{"compound": "amorphous SiBCN with 8 at.% H (Si28B24N54C8H10 model)", "system": "reaction B-C + NH3 → B-NH2 + H-C of one molecule with one B-C bond, arithmetic mean across 3 typical bonds", "method": "r²SCAN+rVV10", "remark": "this method missed its lab check on reaction energies; the glass is a bond-switching model; this glass's gap and easiest reactions may be those of defects", "reaction energy ΔE referenced to the isolated molecule and the bare glass, negative if favorable [eV]": -0.18}
{"compound": "CH3CCHC adsorbed on Al/Ir-terminated IrAl(110)", "method": "RPBE//rev-vdW-DF2", "remark": "the same calculation in rev-vdW-DF2 missed its lab check", "energy of formation from CH4(g) and H2(g) [eV]": 5.77}
{"compound": "non-crystalline In–Ga–Zn oxide with [In]:[Ga]:[Zn] = 1:3:6", "system": "Zn atom (bonded to 5 O; 3.34 Å from the defect) at interstitial H (charge -1; as H on metal; nearest metals Zn at 1.6 Å, Zn at 1.7 Å, Ga at 2.3 Å, Zn at 2.8 Å and In at 3.1 Å)", "method": "LAK on r²SCAN geometries", "remark": "such values missed their lab check; a learned potential made the glass; usually not the lowest form at this charge", "nuclear quadrupole coupling constant C_Q of ⁶⁷Zn [MHz]": -13.1}
{"compound": "pristine TiN(100)", "system": "reaction Ru(EtCp)2 → C14H17Ru* + H* (by C-H scission, on the surface's metal atoms; Ru(EtCp)2 = bis(ethylcyclopentadienyl)ruthenium) at a full inhibitor layer of acetic acid (bound by AcOH → C2H3O2* + ½ H2; 5.6 per nm²), less one molecule per cell,, 1.78 nm² of surface per supercell", "method": "rev-vdW-DF2//r²SCAN+rVV10", "remark": "not checked against measurements; its electronic state is in doubt; other bonds change too", "ΔE, separated reactants → adsorbed products [eV]": 0.71}
{"compound": "Σ29 (520)[001] symmetric tilt grain boundary in diamond-cubic C", "method": "DFT-PBEsol", "remark": "from thin grains and few k-points, so it can be tenths of an eV off", "highest occupied level relative to the bulk valence band maximum [eV]": -0.29, "lowest unoccupied level relative to the bulk CBM [eV]": -0.61}
{"compound": "t-phase HfO2 (P42/nmc) with 75 cation % Zr filled layer by layer into adjacent cation planes stacked along [100] of the polar phase", "system": "fully relaxed Zr24Hf8O64 supercell", "method": "DFT (LDA)", "remark": "the same calculation in r2SCAN+rVV10 missed its lab check", "ΔE relative to the polar Pca2_1 phase [meV per formula unit]": 24.9}
{"compound": "Ag", "system": "H interstitial migration, path: the lowest for long-range travel", "method": "DFT-r2SCAN", "remark": "a rival form or path lies close; the same calculation in PBEsol missed its lab check", "activation volume for migration (positive when the barrier increases with pressure) [Å^3]": 2.0, "dE_m/dε for in-plane biaxial strain, (111) plane (ε > 0 in tension, min. over orientations) [meV/%]": -30, "biaxial strain sensitivity of the activation energy for migration, (111) plane, tension positive, signed maximum over orientations [meV/%]": -9, "dE_m/dε (uniaxial stress ∥ [100], tensile ε > 0) [meV/%]": -2}
{"compound": "pristine AlN(10-10)", "system": "Si atom (in C4H13N2Si; bonded to H and 2 N, and to N of the surface) of reacted SiH(NMe2)3 (split into C4H13N2Si (on Al and N) and C2H6N (on Al)), surface coverage 1.08 nm⁻²", "method": "PBEsol ΔSCF on r²SCAN+rVV10 geometries", "remark": "not checked against measurements; other products may be lower", "core-level Si 2p3/2 binding-energy shift (relative to Si bonded to H and 3 N in gaseous SiH(NMe2)3) [eV]": 0.18}
{"compound": "scandium-doped Hf0.5Zr0.5O2 in the polar Pca2_1 phase, Sc on 6.25% of cation sites with compensating V_O on 1.56% of O sites", "system": "in-plane cell vectors of the polar phase's (001) plane scaled by 0% biaxial strain, own orientation of lowest energy, one special quasi-random Hf15Zr15Sc2O63 cell", "method": "r²SCAN+rVV10", "remark": "not checked against measurements", "min(a_pc, b_pc, c_pc) [Å]": 5.040, "intermediate edge length of the pseudocubic cell [Å]": 5.074, "longest pseudocubic lattice parameter [Å]": 5.241}
{"compound": "clean W(110) vs. a-Si3N4 bearing 4.3 NH2/nm² and 4.3 NH/nm²", "system": "initial uptake of MoCl5 after the inhibitor dichlorodimethylsilane (100 Pa; a layer with a one-molecule gap in each cell wherever it stays), at 10 Pa precursor", "method": "transition-state theory on r²SCAN+rVV10 (no better than guessing on published processes)", "remark": "this method missed its lab check on sticking probabilities; first steps on ideal surfaces, not a film's selectivity; one patch of a glass that a learned potential made; the slab has a lower form; this approach missed its lab check on selectivity; uptake on Si3N4 may be too low; uptake on W(110) may be too high", "decadic logarithm of the uptake rate ratio r(W(110))/r(Si3N4) at 250 °C": 5.3, "decadic logarithm of the uptake rate ratio r(W(110))/r(Si3N4) at 400 °C": 5.5, "decadic logarithm of the uptake rate ratio r(W(110))/r(Si3N4) at 550 °C": 5.5}
{"compound": "bare Mo(110)", "system": "reaction MoO2Cl2 → MoO2Cl* + Cl* at a full inhibitor layer of trimethoxy(propyl)silane (bound by Si(nPr)(OMe)3 → SiC5H13O2* + CH2O* + ½ H2; 2.0 per nm²), 1.54 nm² cell", "method": "r²SCAN+rVV10", "remark": "not checked against measurements; the inhibitors move aside, over an unknown barrier", "ΔE, separated reactants → adsorbed products [eV]": -2.68}
{"compound": "RuF on Si-precovered Ru(0001) (15.7 Si/nm²)", "system": "slab area 1.02 × 10⁻¹⁴ cm² per cell", "method": "rev-vdW-DF2", "remark": "the layer is metastable", "net Bader charge of the adsorbate [e]": -1.09, "adsorption-induced work function change [eV]": 0.45, "highest harmonic wavenumber of the adsorbate [1/cm]": 603}